Sc$_{4}$SiN$_{2}$S in P$\bar{6}$m2 by r2SCAN meta-GGA → V$_{zz}$(Si) -9.28 ×10²¹ V/m², EFG asymmetry parameter η at the Si site 0.00, V$_{zz}$(N) 0.16 ×10²¹ V/m², EFG asymmetry parameter η at the N site 0.00, modulus of the nitrogen nuclear quadrupole coupling e²Qq/h 0.081 MHz, max. NQR freq. (N) 0.061 MHz
GdBi$_{2}$O$_{4}$At in P4/mmm by r2SCAN meta-GGA → V$_{zz}$(At) 31.0 ×10²¹ V/m², EFG asymmetry parameter η at the At site 0.00